We ran r2SCAN meta-GGA on Au4In3Sb (Cm) (remark: doubtful: it includes the strain energy of another functional's geometry) and found that its mixing energy relative to AuSb and AuIn in the P21/m structure is 1.150 meV/atom.

We ran DFT (PBEsol) on a Hf-on-Zr substitution in ZrTi2AgN (P4/mmm) (12.5% Hf substitution) and found that its density of electronic states g(E) within roughly 0.4 eV on either side of the Fermi level is 0.790 states/eV per atom.

We ran HSE06 hybrid DFT on ordered SnS0.2Se0.8 (1 1 0) (C2/m) (film 7.9 angstroms in thickness) and found that its theoretical lowest direct band-gap energy E_dir is 1.100 eV.

When FePt4Pd4 (I4/mmm) is calculated with DFT (PBEsol), the density of electronic states g(E) within roughly 0.2 eV on either side of the Fermi level is 1.059 states/eV per atom, the spin polarisation of the electronic states near the Fermi level is -7.22 %, the GH is 81.57 GPa, the modulus of elasticity (Hill average) is 219.5 GPa, the single-crystal elastic constant C11 is 377.3 GPa and the single-crystal elastic constant C12 is 139.3 GPa.